Calculated properties

| Formula | Symmetry | System | observed | Method | Remark | Result |
|---|---|---|---|---|---|---|
| rhombohedral Ag8Ga7SbO16 | R-3m | - | - | HSE | - | atomic volume 13 Å3/atom |
| trigonal Ge2Te3 | P-31m | - | - | optB86b-vdW | - | formation energy from the elements 0.0 eV atom⁻¹ |
| L12 LaSn3 | Pm-3m | (221) surface | - | r²SCAN | - | surface energy σ 0.6 J/m2 |
| cubic gallium molybdenum sulfide (GaMo4S8) | F-43m | (1 0 0) slab | - | r²SCAN | - | surface energy σ 0.5 J/m2 |
| orthorhombic magnesium vanadium oxide (MgV2O5) | Cmcm | double counting: following, kelvin: 600 | - | r²SCAN+DMFT at 600 K | - | proportion of states on the magnetic ions at the poorer edge of the DMFT band gap, defined as 0 if the gap is absent or set by a broad band 84 % |
| inverse perovskite La3InN | - | - | - | r²SCAN | - | formation energy from the elements -1.0 eV atom⁻¹ |
| monoclinic niobium nickel silicide (Nb2NiSi2) | C2/m | (2 0 -1) slab | - | the study of adsorption in HSE06 (starting from r²SCAN's structures) | - | E_ads(O) from HSE06 -0.789 eV |
| Zr3WN6 | Iba2 | - | - | r²SCANh | - | formation energy from the elements -1.4 eV atom⁻¹ |
| triclinic In17Mo3SbO36 | P1 | - | - | HSE | - | calculated energy gap 2.0 eV |
| Ba4Ge2Te5Se3 | P1 | - | - | HSE | - | calculated energy gap 1.5 eV |
| cubic intermetallic Pd2TiIn | Fm-3m | - | - | r²SCAN+rVV10 | - | crystal elongation from the Wulff construction 1; flatness of the equilibrium crystal habit 1; weighted surface energy of the Wulff shape 1.749 J/m2; formation energy E_f of 5 nm NPs -0.406 eV atom⁻¹; ECS sphericity 0.95 |
| monoclinic palladium selenide (Pd5Se4) | P21/c | - | - | r²SCAN | - | atomic volume 19 Å3/atom |
| orthorhombic intermetallic TaGa2(1 5 1) | Cmcm | - | - | r²SCAN | - | surface energy σ 1.7 J/m2 |
| CaAl2 | Imma | - | CaAl2 (Fd-3m): bulk modulus = 47 GPa | r²SCAN | - | bulk modulus B 55 GPa |
| TiTa4B6 | Cmmm | - | - | r²SCAN | - | calculated energy gap 0.0 eV |
| Pd4Cu3Si | I4/mmm | (100) surface | - | r²SCAN | on (100), nearest to Pd and Si, at a higher saddle than the lowest, with the bond at 1.22 Å | r2SCAN transition-state energy for CO2 dissociation 0.68 eV |